| Crystal | Space group | Functional | Energy relative to the P-62m order [meV/atom] |
|---|---|---|---|
| PbBa2Br3I3 | #190 | DFT-HSE06 | -3.536 |
| MoNbC2 | #174 | DFT-r2SCAN | 0.595 |